DFT results

harmonic transition-state theory on r2SCAN+rVV10//rev-vdW-DF2 gives the reaction Al(CH3)2* + MoF6* → Al(CH3)2F* + MoF5* on Mo(110) (remark: the same calculation in rev-vdW-DF2 missed its lab check on barriers; a pose with a barely broken bond is lower; only an estimate, as no saddle converged) a base-10 logarithm of the per-site reverse rate constant in s⁻¹ at 300 °C and unit coverages of -5.5.